DFT results

TaNbC (P3m1); PBEsol; a 3.101 angstrom; unit cell dimension c 4.934 angstrom; mass per unit volume 11.55 g/cm3; mean nearest-neighbour distance 2.177 angstrom
GeSSb2Te3, 2D form, uniaxial Δa/a0 = -0.8%, with a the shortest lattice vector; HSE06; calculated minimum direct energy gap 0.746 eV
S4Se2Sn2Ti (P-3m1), ε_biax = -1.6% in the (0001) plane; PET-MAD-S 1.6+D3(BJ) (machine-learned potential); cell volume per atom 22.3 Å^3/atom
tungsten molybdenum oxide (WMoO6) (P4cc), ε_biax = -0.5% in the (001) plane; PBEsol; a 5.171 angstrom; unit cell dimension c 7.963 angstrom; mass per unit volume 5.861 g/cm3; mean nearest-neighbour distance 1.814 angstrom; minimum first-shell distance around O 1.715 angstrom; longest O–X distance (X = first-shell neighbor) 1.900 angstrom